Simulation summary

revPBE run on Cd3HgSe4 in P-43m, neutral Cd-on-Hg antisite, 32-atom cell, from the pure elements (remark: doubtful: it includes the strain energy of another functional's geometry) finished: defect formation energy = -0.6 eV
r²SCAN run on Zr3C2 in R-3c, #167, neutral C vacancy, 30-atom cell, C-rich finished: defect formation energy = 1.7 eV
GGA-PBE run on defect chalcopyrite ZnIn2Te4, neutral In vacancy (site 2 of 2), 35-atom cell, from the pure elements (remark: doubtful: it includes the strain energy of another functional's geometry) finished: defect formation energy = 2.1 eV
GGA-PBE run on PbGe in F-43m, #216, neutral Pb vacancy, 32-atom cell, Pb-rich (remark: doubtful) finished: defect formation energy = 1.8 eV
GGA-PBE run on In4AlAs2Sb3 in Cm, #8, neutral Al interstitial, 30-atom cell, from the pure elements (remark: doubtful: it includes the strain energy of another functional's geometry) finished: defect formation energy = 1.9 eV
LDA run on GeSi3 in P3m1, neutral Si-on-Ge antisite, 36-atom cell, Ge-rich (remark: doubtful: it includes the strain energy of another functional's geometry) finished: defect formation energy = -0.1 eV
PET-OMAD-S (machine-learned potential) run on Ta5Ge3 in Fmmm, neutral Ta vacancy (11-fold site), 32-atom cell, Ta-rich finished: defect formation energy = 2.2 eV
GGA-PBEsol run on Ge-III, neutral F at an interstitial site, 24-atom cell, from the pure elements finished: defect formation energy = -2.0 eV
r2SCAN+D3(BJ) run on NbMo3S8 in Pmm2, #25, neutral S vacancy (site 2 of 4), 24-atom cell, from the pure elements finished: defect formation energy = 3.5 eV
LDA run on In2GaSb3 in P3m1, #156, neutral In vacancy (site 1 of 2), 24-atom cell, from the pure elements finished: defect formation energy = 2.2 eV
rev-vdW-DF2 run on WMo3SSe7 in P3m1, #156, neutral antisite S on the Se sublattice (site 2 of 7), 36-atom cell, from the pure elements finished: defect formation energy = -0.5 eV
LDA run on Y2Ti2GeSi in P4mm, #99, neutral antisite Ti on the Y sublattice (next to 1 Ge, 4 Si and 4 Ti), 24-atom cell, from the pure elements finished: defect formation energy = 0.7 eV